{"formula": "CaCuGa4(130) surface", "sg": "Cmcm", "xc": "r2SCAN", "electron work function [eV]": 4.24}